Simulation summary

[LDA] Ca2NBr (space group R-3m), neutral Br interstitial, under +2.25% of biaxial strain in the (0001) plane (on the ordered crystal's own axes), 28-atom cell: net spin moment of the cell = 1 μB, largest spin moment on one atom = 0.687 μB
[LDA] GeSb₂Te₄, nanosheet (remark: doubtful): electron affinity = 5.07 eV
[PBE] ordered Sn₀.₅Ge₀.₅O₂ (space group P2₁2₁2), (010) slab, slab thickness = 7.7 Å: mean distance to the nearest neighbour = 1.872 Å, distance between the film's outermost nuclei = 7.179 Å, shortest distance between two atoms = 1.765 Å
[LDA] Zr₂NbC₂N (space group P-3m1), Mo-for-Nb substitution (MoNb), 1/4 substitution: density of states within about 0.4 eV of the Fermi level = 0.260 states/eV per atom
[PBEsol] Mg₄Ir₁₀CoNiB₄ (space group P4/m): density of states within about 0.4 eV of the Fermi level = 0.606 states/eV per atom, spin polarisation near the Fermi level = -13.49 %, largest spin moment on one atom = 1.783 μB, energy of mixing from Mg2Ir5NiB2 and Mg2Ir5CoB2 in the P4/mbm structure = 0.279 meV/atom
[PBEsol] AlCl₃, Se-for-Cl substitution (SeCl) in a sheet, in-plane strain εxx = εyy = +1%, 4.17% Se: net spin moment of the cell = 1 μB, largest spin moment on one atom = 0.520 μB
[PBE] η2-AlCu, (100) slab, slab thickness = 6.0 Å: surface energy = 1.34 J/m2
[SevenNet-l3i5 (machine-learned potential)] Zr₂AlN MAX phase, P-for-N substitution (PN), 1/8 substitution: substitution energy = 1.48 eV
[PBEsol] Hf₃Mo₂WN₆ (space group P-62m): formation energy = -1.03 eV/atom
[PBE] GaAl₂N₃ (space group P3m1), neutral N vacancy (VN) (site 5 of 6), 48 atoms per supercell (remark: doubtful): net spin moment of the cell = 0.249 μB, largest spin moment on one atom = 0.015 μB
[PBE] ScCdAlO₄ (space group R3m), neutral Cd on the Sc site (CdSc), 28 atoms per supercell: theoretical widest gap near the Fermi level = 1.889 eV, theoretical gap between filled and empty levels = 0.000 eV
[PBEsol] marcasite-type RuSb₂ (space group Pnnm), (010) slab, slab thickness = 13.3 Å: surface energy = 1.34 J/m2
[rVV10] molysite (FeCl₃) (remark: not the ground state): theoretical band gap = 0.36 eV
[PBEsol] Rh, (311) slab, slab thickness = 17.1 Å: work function = 4.93 eV [experiment: Rh (fcc, Fm-3m): work function = 4.8 eV (photoelectric)]
[MACE-MPA-0 (machine-learned potential)] Ba4SnPbO8 (space group P2/m): volume = 18.1 Å³/atom
[PBE+D3(BJ)] WSe₂ (space group P6₃/mmc), neutral Se interstitial (Seᵢ), (0001) biaxial strain ε = -1.2%, 24-atom cell, W-rich limit: formation energy = 5.30 eV